According to DFT (PBEsol), Ga1 Pd1 Ru1 Ti1 in I-4m2, No. 119 has a density of states within about 0.2 eV of the Fermi level of 0.310 states/eV per atom, a mean Fermi velocity of 5.667 10⁵ m/s, a shear modulus (Hill average) of 84.37 GPa, a Young's modulus (Hill average) of 222.9 GPa, an elastic constant C11 of 285.7 GPa and an elastic constant C12 of 166.5 GPa. At the DFT (r2SCAN) level, CaZnAl6 in P4/mmm shows a density of states within about 0.2 eV of the Fermi level of 0.241 states/eV per atom. According to rev-vdW-DF2, MoIr2Cu in P4/mmm has a density of states within about 0.2 eV of the Fermi level of 0.882 states/eV per atom and a mean Fermi velocity of 4.966 10⁵ m/s. At the DFT (LDA) level, Au1 Sr2 in Cmce, No. 64 shows a density of states within about 0.2 eV of the Fermi level of 0.785 states/eV per atom. At the DFT (r2SCAN) level, Nb2CrMn in Fm-3m (-1% uniaxial strain along [001]) shows a density of states within about 0.2 eV of the Fermi level of 0.819 states/eV per atom, a mean Fermi velocity of 4.002 10⁵ m/s, an energy relative to the unstrained cell of 1.544 meV/atom and a uniaxial stress, positive in tension of -3.566 GPa. At the MS2 level, breithauptite (NiSb) in P63/mmc, No. 194 shows a density of states within about 0.2 eV of the Fermi level of 0.419 states/eV per atom and a mean Fermi velocity of 7.541 10⁵ m/s. According to MS0, C1 Ir1 Sr2 Zn1 in P4/mmm, No. 123 has a density of states within about 0.2 eV of the Fermi level of 0.469 states/eV per atom. At the DFT (PBEsol) level, C2 Ge2 Pb3 Sn1 in Pmm2, No. 25 (+0.8% isotropic strain within the (001) plane) shows a density of states within about 0.2 eV of the Fermi level of 0.283 states/eV per atom, an energy relative to the unstrained cell of 0.812 meV/atom and a mean in-plane stress, positive in tension of 0.691 GPa. According to DFT (LDA), C3 Ge2 Si5 in I-4m2, No. 119 has a density of states within about 0.2 eV of the Fermi level of 0.165 states/eV per atom. According to GAM, B4 Mo3 Zr1 in Pmm2, No. 25 has a density of states within about 0.2 eV of the Fermi level of 0.383 states/eV per atom. According to WC, Y2BiO2 in I4/mmm (-2.4% biaxial strain in the (100) plane) has a density of states within about 0.2 eV of the Fermi level of 0.125 states/eV per atom. At the DFT (PBEsol) level, Cu3 Ge1 La4 in Pmm2, No. 25 (+1.6% isotropic strain within the (001) plane) shows a density of states within about 0.2 eV of the Fermi level of 1.129 states/eV per atom, an energy relative to the unstrained cell of 1.328 meV/atom and a mean in-plane stress, positive in tension of 0.438 GPa. According to SG4, Ca1 In1 Se2 in P4/mmm, No. 123 has a density of states within about 0.2 eV of the Fermi level of 0.279 states/eV per atom and a mean Fermi velocity of 7.496 10⁵ m/s. At the DFT (r2SCAN) level, Nb3 W4 in R-3m, No. 166 shows a density of states within about 0.2 eV of the Fermi level of 0.465 states/eV per atom. At the SCAN+rVV10 level, NbRh in P4/mmm (+1.2% shear strain between [100] and [001]) shows a density of states within about 0.2 eV of the Fermi level of 0.761 states/eV per atom, a mean Fermi velocity of 6.436 10⁵ m/s, an energy relative to the unstrained cell of 0.933 meV/atom and a shear stress of 1.409 GPa. According to hybrid DFT (HSE06), Ga1 Mg1 Y1 in P63mc, No. 186 (at a pressure of 4 GPa) has a density of states within about 0.2 eV of the Fermi level of 0.223 states/eV per atom. At the hybrid DFT (HSE06) level, Ag1 Hf4 Pt1 in P4/mmm, No. 123 shows a density of states within about 0.2 eV of the Fermi level of 0.450 states/eV per atom, a shear modulus (Hill average) of 61.12 GPa, a Young's modulus (Hill average) of 159.0 GPa, an elastic constant C11 of 227.5 GPa, an elastic constant C12 of 80.78 GPa and an elastic constant C13 of 106.4 GPa. According to DFT (PBEsol), CoCuPd8 in Cmmm has a density of states within about 0.2 eV of the Fermi level of 1.536 states/eV per atom, a spin polarisation near the Fermi level of -39.41 % and a largest spin moment on one atom of 2.135 μB. According to DFT (r2SCAN), Hf3 Se2 in I4/mmm, No. 139 (uniaxial strain ∥ [110]: +0.5%) has a density of states within about 0.2 eV of the Fermi level of 0.293 states/eV per atom. According to DFT (r2SCAN), Mo2 Ni1 Pt1 in I4/mmm, No. 139 has a density of states within about 0.2 eV of the Fermi level of 0.950 states/eV per atom, a mean Fermi velocity of 3.711 10⁵ m/s, a Drude plasma energy (mean over directions) of 5.619 eV, a Drude plasma energy (in the basal plane) of 5.848 eV, a Drude plasma energy (along c) of 5.130 eV and a resistivity times mean free path, ρλ (mean over directions) of 8.452 10⁻¹⁶ Ω m². At the hybrid DFT (HSE06) level, Pd1 Sr1 in R-3m, No. 166 shows a density of states within about 0.2 eV of the Fermi level of 0.516 states/eV per atom. According to DFT (PBEsol), Ti4W in I4/m has a density of states within about 0.2 eV of the Fermi level of 1.592 states/eV per atom, a shear modulus (Hill average) of 48.36 GPa, a Young's modulus (Hill average) of 129.2 GPa, an elastic constant C11 of 179.0 GPa, an elastic constant C12 of 105.0 GPa and an elastic constant C13 of 96.09 GPa. According to DFT (r2SCAN), Cu1 Ga1 Ni2 in I-4m2, No. 119 has a density of states within about 0.2 eV of the Fermi level of 0.523 states/eV per atom, a mean Fermi velocity of 4.951 10⁵ m/s, a Drude plasma energy (mean over directions) of 5.693 eV, a Drude plasma energy (in the basal plane) of 5.053 eV, a Drude plasma energy (along c) of 6.795 eV and a resistivity times mean free path, ρλ (mean over directions) of 8.494 10⁻¹⁶ Ω m². At the DFT (PBEsol) level, C1 N2 Ti1 W2 in P3m1, No. 156 shows a density of states within about 0.2 eV of the Fermi level of 0.371 states/eV per atom, a shear modulus (Hill average) of 229.6 GPa, a Young's modulus (Hill average) of 565.0 GPa, an elastic constant C11 of 653.0 GPa, an elastic constant C12 of 221.2 GPa and an elastic constant C13 of 151.2 GPa. According to SCAN, Bi1 In1 O2 in P63/mmc, No. 194 has a density of states within about 0.2 eV of the Fermi level of 0.127 states/eV per atom. At the hybrid DFT (HSE06) level, Au1 In2 Pd1 in P-3m1, No. 164 (-1.5% isotropic strain within the (0001) plane) shows a density of states within about 0.2 eV of the Fermi level of 0.407 states/eV per atom, a mean Fermi velocity of 9.459 10⁵ m/s, an energy relative to the unstrained cell of 4.063 meV/atom and a mean in-plane stress, positive in tension of -1.368 GPa. According to rSCAN, ScHfSnN in P-6m2 has a density of states within about 0.2 eV of the Fermi level of 0.338 states/eV per atom. At the r2SCAN+SOC level, Nb1 Rh2 in Cmmm, No. 65 shows a density of states within about 0.2 eV of the Fermi level of 0.599 states/eV per atom. According to DFT (PBEsol), Ag1 Al2 Zr1 in P4/mmm, No. 123 (lattice parameters set to ZrCuAl2 values) has a density of states within about 0.2 eV of the Fermi level of 0.388 states/eV per atom, a mean Fermi velocity of 5.809 10⁵ m/s, a Drude plasma energy (mean over directions) of 4.974 eV, a Drude plasma energy (in the basal plane) of 4.693 eV, a Drude plasma energy (along c) of 5.493 eV and a resistivity times mean free path, ρλ (mean over directions) of 13.55 10⁻¹⁶ Ω m². According to DFT (LDA), Ag2 In1 Mg1 in Fm-3m, No. 225 has a density of states within about 0.2 eV of the Fermi level of 0.201 states/eV per atom and a mean Fermi velocity of 14.21 10⁵ m/s. According to DFT (r2SCAN), Ti3Mg5 in Pmmm has a density of states within about 0.2 eV of the Fermi level of 0.645 states/eV per atom, a spin polarisation near the Fermi level of 4.21 % and a largest spin moment on one atom of 1.062 μB. According to hybrid DFT (HSE06), EuMn2P2 in P-3m1 has a density of states within about 0.2 eV of the Fermi level of 0.072 states/eV per atom, a spin polarisation near the Fermi level of -22.96 % and a largest spin moment on one atom of 7.037 μB.